Simulation summary

[r2SCAN+SOC] rhombohedral intermetallic K4CdBi2 [R-3m], (11-20) slab, 15.2 Å thin film (remark: doubtful: it includes the strain energy of another functional's geometry): γ_surf = 0.25 J/m2
[PBEsol] FeCoGaSi [F-43m], (110) surface, 7.9 Å film: γ_surf = 1.72 J/m2